Calculated properties

Pd8Cu2S (Immm, orthorhombic)
functional: r2SCAN
mean Bader charge on palladium atoms: -0.04 e
mean Bader charge on copper atoms: 0.28 e
mean Bader charge on sulfur atoms: -0.25 e

Pd4AgSn (C2/m, monoclinic)
functional: r2SCAN
mean Bader charge on palladium atoms: -0.23 e
mean Bader charge on silver atoms: 0.07 e
mean Bader charge on tin atoms: 0.83 e

BiCrIrO6 (P4_2nm, tetragonal)
functional: r2SCAN+U
mean Bader charge on bismuth atoms: 2.47 e
mean Bader charge on chromium atoms: 1.95 e
mean Bader charge on iridium atoms: 1.96 e
mean Bader charge on oxygen atoms: -1.06 e

Fe4Rh3 (I4/mmm, tetragonal)
functional: r2SCAN
mean Bader charge on iron atoms: 0.37 e
mean Bader charge on rhodium atoms: -0.49 e

CoPtGa2 (P4/mmm, tetragonal)
functional: r2SCAN
mean Bader charge on cobalt atoms: -0.24 e
mean Bader charge on platinum atoms: -0.89 e
mean Bader charge on gallium atoms: 0.57 e

Li4PdHfO6 (C2, monoclinic)
functional: r2SCAN
mean Bader charge on lithium atoms: 0.90 e
mean Bader charge on palladium atoms: 1.39 e
mean Bader charge on hafnium atoms: 2.64 e
mean Bader charge on oxygen atoms: -1.27 e

TlBiSeS (R3m, rhombohedral)
functional: r2SCAN+rVV10
mean Bader charge on thallium atoms: 0.58 e
mean Bader charge on bismuth atoms: 1.24 e
mean Bader charge on selenium atoms: -0.84 e
mean Bader charge on sulfur atoms: -0.98 e

Zr2Fe3Si (P6_3/mmc, hexagonal)
functional: r2SCAN
mean Bader charge on zirconium atoms: 1.36 e
mean Bader charge on iron atoms: -0.58 e
mean Bader charge on silicon atoms: -1.00 e

Ba2Cu3Al5 (Ibam, orthorhombic)
functional: r2SCAN
mean Bader charge on barium atoms: 1.18 e
mean Bader charge on copper atoms: -1.37 e
mean Bader charge on aluminum atoms: 0.35 e

Y3Co4Ga4 (I-43m, cubic)
functional: r2SCAN
mean Bader charge on yttrium atoms: 1.60 e
mean Bader charge on cobalt atoms: -0.57 e
mean Bader charge on gallium atoms: -0.63 e

1T-PdSe2 (P-3m1)
functional: r2SCAN+rVV10
mean Bader charge on palladium atoms: 0.27 e
mean Bader charge on selenium atoms: -0.14 e

troilite (FeS) (P-62c, hexagonal)
functional: r2SCAN
mean Bader charge on iron atoms: 1.02 e
mean Bader charge on sulfur atoms: -1.02 e

Sc5HfAg4 (P4/mmm, tetragonal)
functional: r2SCAN
mean Bader charge on scandium atoms: 1.45 e
mean Bader charge on hafnium atoms: -1.12 e
mean Bader charge on silver atoms: -1.54 e

SrAgSnTe3 (P2_1/m, monoclinic)
functional: r2SCAN+rVV10
mean Bader charge on silver atoms: 0.03 e
mean Bader charge on strontium atoms: 1.47 e
mean Bader charge on tin atoms: 0.83 e
mean Bader charge on tellurium atoms: -0.77 e

In8Bi (I4/mmm, tetragonal)
functional: r2SCAN
mean Bader charge on indium atoms: 0.03 e
mean Bader charge on bismuth atoms: -0.27 e

A-site-ordered perovskite PrCu3Fe4O12
functional: r2SCAN+U
mean Bader charge on praseodymium atoms: 2.22 e
mean Bader charge on copper atoms: 1.28 e
mean Bader charge on iron atoms: 1.92 e
mean Bader charge on oxygen atoms: -1.15 e